DFT results

[r²SCAN] non-crystalline InGaZnO₄ formed by cooling at 3 kelvin per picosecond, H atom (neighbours Zn at 1.67 Å (which has 4 O), Zn at 1.71 Å (3 O); nearest O at 2.26 and 2.35 Å) with the most spin in its sphere at interstitial H (charge 0; as H on metal; nearest metals Zn at 1.7 Å, Zn at 1.7 Å, Ga at 2.8 Å, In at 3.1 Å and In at 3.2 Å) (remark: a learned potential made the glass; the structure isn't a minimum in HSE06; this form is never the stable one in HSE06): integrated s spin density within the atom's PAW sphere = 0.173 electrons